Compound, System, Theory, Kinetic energy of the MoF2 along the normal (at 14.84 fs) [eV], Kinetic energy of the MoF2 along the normal (at 30.23 fs) [eV], Kinetic energy of the MoF2 along the normal (at 50.04 fs) [eV], Kinetic energy of the MoF2 along the normal (at 69.48 fs) [eV], Kinetic energy of the MoF2 along the normal (at 95.64 fs) [eV], Kinetic energy of the MoF2 along the normal (at 125.06 fs) [eV]
(110)-oriented molybdenum with 4.8 × 10¹⁴ fluorine atoms/cm² added to its bare surface, "recoil ejection of MoF2 from the surface, collective kick of the MoF2 unit (shared ligands in) along the surface normal, outward, 10 Mo–Mo and 4 F–Mo bonds to the surface, Mo at −1.37 Å relative to the highest atom, 0.84 nm² cell, 0 K, one 10.04 eV trajectory", r2SCAN molecular dynamics, 8.20, 5.74, 4.17, 3.28, 2.25, 1.61